Simulation summary

Formula, Symmetry, Method, Result
Rb₄LaCe₃S₈, "R3̄m, rhombohedral", r2SCAN+rVV10, magnetisation 0.073 T
ordered K₁.₅Li₀.₅UTe₃, "C2/m, monoclinic", r2SCAN+rVV10, magnetisation 0.11 T; spin polarisation at Fermi level 100 %
BiCu3O2(SeO3)2I, Pmmn, r2SCAN+U+rVV10, magnetisation 0.15 T
Ba₄Y₂Cu₅PdO₁₄, "Fmmm, orthorhombic", r2SCAN meta-GGA, magnetisation 0.026 T; spin polarisation at Fermi level -49 %
Sr₄Ce₃PaN₈, "R3̄m, rhombohedral", r2SCAN meta-GGA, magnetisation 0.042 T; spin polarisation at Fermi level 97 %
CsNa₂MoF₆, "P2₁/c, monoclinic", r2SCAN+U, magnetisation 0.21 T
KNa₂NpI₆, "R3, rhombohedral", r2SCAN+rVV10, magnetisation 0.11 T
ScNiIrAl, "F4̄3m, cubic", r2SCAN meta-GGA, magnetisation 0.050 T; spin polarisation at Fermi level -26 %
Li4MnV3O8, C2/m, r2SCAN+U, magnetisation 0.16 T
Na₂Ca₂F₇, "P4̄m2, tetragonal", r2SCAN meta-GGA, magnetisation 0.078 T
Y₃BBi, "Cmmm, orthorhombic", r2SCAN+rVV10, magnetisation 0.058 T; spin polarisation at Fermi level 5 %
RhIrPt₆, "C2/m, monoclinic", r2SCAN meta-GGA, magnetisation 0.25 T; spin polarisation at Fermi level 14 %